Calculated properties

1. cubic BaBeF<sub>6</sub>Mg [No. 216]: r²SCAN heat of formation -3.69 eV atom⁻¹
2. tetragonal BaBi<sub>2</sub>O<sub>4</sub> [No. 139]: r²SCAN+rVV10 heat of formation -1.75 eV atom⁻¹
3. monoclinic Br<sub>2</sub>CrI<sub>4</sub>Th [No. 15]: r²SCAN+U heat of formation -1.26 eV atom⁻¹
4. hexagonal LiN<sub>2</sub> [No. 194]: r²SCAN heat of formation -0.28 eV atom⁻¹
5. enargite-type Cu<sub>3</sub>PS<sub>4</sub>: GGA-PBE heat of formation -0.28 eV atom⁻¹
6. tetragonal Br<sub>4</sub>La<sub>3</sub>LuO<sub>4</sub> [No. 99]: HSE heat of formation -3.11 eV atom⁻¹
7. CoPd3Pt2 [P-62m]: r²SCAN heat of formation 0.00 eV atom⁻¹
8. hexagonal Be<sub>2</sub>GaPTe<sub>2</sub> [No. 186]: r²SCAN heat of formation -0.46 eV atom⁻¹
9. tetragonal CsCuMgSe<sub>2</sub> [No. 119]: GGA-PBE heat of formation -0.96 eV atom⁻¹
10. tetragonal Fe<sub>4</sub>P<sub>2</sub>Th [No. 136]: r²SCAN heat of formation -0.59 eV atom⁻¹
11. rhombohedral AuK<sub>5</sub>Sb<sub>2</sub> [No. 166]: r²SCAN heat of formation -0.61 eV atom⁻¹
12. monoclinic Ca<sub>2</sub>MnO<sub>6</sub>Os [No. 11]: r²SCAN heat of formation -2.33 eV atom⁻¹
13. tetragonal Co<sub>4</sub>O<sub>5</sub>Zn [No. 119]: r²SCAN+U heat of formation -1.32 eV atom⁻¹
14. cubic CoH<sub>2</sub>MgNi<sub>6</sub> [No. 225]: r²SCAN heat of formation -0.03 eV atom⁻¹
15. hexagonal Co<sub>2</sub>Hf<sub>3</sub>RuSn<sub>3</sub> [No. 189]: r²SCAN heat of formation -0.41 eV atom⁻¹
16. triclinic Mn<sub>3</sub>Ni<sub>2</sub>O<sub>12</sub>V<sub>3</sub> [No. 1]: r²SCAN+rVV10 heat of formation -2.19 eV atom⁻¹
17. hexagonal ordered Ba<sub>0.5</sub>Sr<sub>0.5</sub>RuO<sub>3</sub> [No. 194]: r²SCAN heat of formation -2.01 eV atom⁻¹
18. tetragonal GaKLa<sub>2</sub>S<sub>5</sub> [No. 140]: r²SCAN+rVV10 heat of formation -1.92 eV atom⁻¹
19. MgMn19O20 [Pm]: r²SCAN+U heat of formation -2.01 eV atom⁻¹
20. tetragonal Al<sub>8</sub>CaRe<sub>4</sub> [No. 139]: r²SCAN heat of formation -0.32 eV atom⁻¹
21. La3IO8 [R-3m]: GGA-PBE heat of formation -2.32 eV atom⁻¹
22. KCu4Br5 [I-4]: r²SCAN+rVV10 heat of formation -0.59 eV atom⁻¹
23. monoclinic AlBe<sub>2</sub>CuSe<sub>4</sub> [No. 7]: r²SCAN heat of formation -0.83 eV atom⁻¹
24. SrCaP4O12 [C2]: HSE heat of formation -2.61 eV atom⁻¹
25. Ba3AsI3 [P21/m]: r²SCAN heat of formation -1.89 eV atom⁻¹
26. tetragonal Cr<sub>2</sub>O<sub>5</sub>P [No. 141]: GGA-PBE heat of formation -1.92 eV atom⁻¹
27. monoclinic Cl<sub>6</sub>Cu<sub>2</sub>LiRh [No. 5]: r²SCAN+rVV10 heat of formation -1.06 eV atom⁻¹
28. monoclinic CoO<sub>8</sub>W<sub>2</sub>Zn [No. 3]: r²SCAN+U heat of formation -1.97 eV atom⁻¹
29. tetragonal Al<sub>2</sub>Fe<sub>4</sub>SiW [No. 123]: r²SCAN heat of formation -0.18 eV atom⁻¹
30. orthorhombic GaPtRhSiU [No. 67]: r²SCAN heat of formation -0.80 eV atom⁻¹
31. hexagonal B<sub>4</sub>In<sub>5</sub>Ir<sub>9</sub> [No. 189]: GGA-PBE heat of formation -0.22 eV atom⁻¹
32. tetragonal BaLi<sub>2</sub>Se<sub>2</sub> [No. 139]: r²SCAN heat of formation -1.78 eV atom⁻¹